| formula | theory | remark | result |
|---|---|---|---|
| Zn on S's site in free-standing monolayer 2H-WS2 | r²SCAN+rVV10 | a lower bound, as the guest's own compounds aren't counted; not checked against measurements | formation energy E_f of the neutral defect in the W-rich limit, relative to hcp Zn 2.91 eV; formation energy E_f of the neutral defect in the S-rich limit, relative to hcp Zn 4.18 eV |
| complex of Sn_Mo and a nearby H adatom in unsupported monolayer 2H-MoS2 | rev-vdW-DF2 | a lower bound, as the guest's own compounds aren't counted; not checked against measurements | E_f(q=0) (Mo-rich, Sn referenced to α-Sn, H referenced to H2 gas) 5.36 eV; E_f(q=0) (S-rich, Sn referenced to α-Sn, H referenced to H2 gas) 2.69 eV |